{"compound": "ordered GaTe₀.₅S₀.₅", "space_group": "C2/m", "method": "r2SCAN+D3(BJ)", "hole mass (harmonic mean over directions) [m_e]": 0.342, "highest zone-centre vibration of the computed cell [cm⁻¹]": 336.3}
{"compound": "AuAgIn₃Sn", "space_group": "Pmm2", "method": "PET-MAD-S 1.6 (machine-learned potential)", "formation energy [eV/atom]": -0.1}
{"compound": "Sc₂InAl₂N₅", "space_group": "C2/m", "system": "+2% biaxial strain parallel to (001), zero out-of-plane strain", "method": "PBEsol", "calculated band gap [eV]": 1.7}
{"compound": "PNO", "space_group": "I212121", "system": "+1.6% uniaxial strain along [100]", "method": "HSE06", "calculated smallest direct gap [eV]": 7.253}
{"compound": "HgAl₂SeTe₃", "space_group": "P1", "method": "PBEsol", "remark": "without LO-TO splitting", "highest zone-center phonon [cm-1]": 345}
{"compound": "η-Ti₃N₂", "method": "r2SCAN", "resistivity from phonons at 300 K (in the basal plane) [μΩ cm]": 51.80, "resistivity from phonons at 300 K (along c) [μΩ cm]": 30.60, "electron-phonon coupling constant λ": 0.334, "electrons' mean free path at 300 K [nm]": 5.369}
{"compound": "CsPbBiF₆", "space_group": "P312", "method": "PBEsol", "formation energy [eV/atom]": -2.4}
{"compound": "K₂PtTe₂", "space_group": "Cmc2₁", "method": "r2SCAN", "volume [Å³/atom]": 34}
{"compound": "NbIrPb", "space_group": "F-43m", "method": "HSE06", "calculated smallest direct gap [eV]": 1.944, "hole mass (harmonic mean over directions) [m_e]": 0.649}
{"compound": "Nb₂WMoC₄", "space_group": "Cm", "method": "PBEsol", "lowest optical phonon at the zone centre (negative if imaginary) [cm⁻¹]": 153.7, "electron-phonon coupling constant λ": 0.609, "electrons' mean free path at 300 K [nm]": 3.473}
{"compound": "ordered Mo₀.₅W₀.₅Te₂", "space_group": "P-6m2", "system": "superlattice with 1/1 periodicity", "method": "PBEsol+DMFT", "largest lasting moment of a d shell in the paramagnet [μB]": 0.000, "largest instantaneous moment of a d shell [μB]": 1.784}
{"compound": "AgIn₂", "space_group": "Fm-3m", "method": "PBEsol", "density of states within about 0.4 eV of the Fermi level [states/eV per atom]": 0.373, "highest zone-centre vibration of the computed cell [cm⁻¹]": 153.1}
{"compound": "Na₂N₃Br", "space_group": "P4/mbm", "method": "PBEsol", "lowest optical phonon at the zone centre (negative if imaginary) [cm⁻¹]": 14.89, "mean electronic relative permittivity": 2.959, "long-wavelength refractive index (mean over directions)": 1.720, "birefringence (extraordinary less ordinary index)": -0.185}
{"compound": "MgCdZn₂S₄", "space_group": "P-42m", "system": "(001) biaxial strain, ε = +2%", "method": "r2SCAN", "lowest optical phonon at the zone centre (negative if imaginary) [cm⁻¹]": 72.36}
{"compound": "RhCu", "space_group": "R-3m", "system": "in the unit cell of PtCu", "method": "r2SCAN", "remark": "doubtful: the cells may be in different spin or electronic states, so their differences needn't come from the stated change", "density of states within about 0.2 eV of the Fermi level [states/eV per atom]": 1.101, "mean Fermi velocity [10⁵ m/s]": 3.892, "Drude plasma energy (mean over directions) [eV]": 6.687, "Drude plasma energy (in the basal plane) [eV]": 7.229, "Drude plasma energy (along c) [eV]": 5.442, "resistivity times mean free path, ρλ (mean over directions) [10⁻¹⁶ Ω m²]": 6.026}
{"compound": "In₂Ga₄PAs₅", "space_group": "Pmm2", "system": "-2.4% strain applied along the [001] axis", "method": "r2SCAN", "lowest optical phonon at the zone centre (negative if imaginary) [cm⁻¹]": 52.13}